formula, system, functional, remark, O 1s XPS binding energy shift (initial-state approximation) referenced to the mean of all O sites in the defect-free film [eV], "O 1s binding energy shift without final-state effects, relative to the same atom in the absence of the defect [eV]"
glassy InGaZnO4, "O atom (bonded to 1 In, 2 Ga and 1 Zn; to 1 In and 2 Ga without the defect; 3.56 Å from the defect) at an O vacancy (charge 0; the missing O was bonded to 3 In and 1 Zn; nearest metals In at 1.7 Å, Zn at 1.7 Å, In at 2.3 Å, In at 2.6 Å and Ga at 3.6 Å)", r²SCAN, not checked against measurements; a learned potential made the glass; with the core hole its sign may differ, -0.26, -0.30